First-principles data

GeSiO4 [C2221], N substituting for O (site 2 of 2), 1 in 16; HSE06@PBE (remark: doubtful); computed largest energy gap near the Fermi level 3.047 eV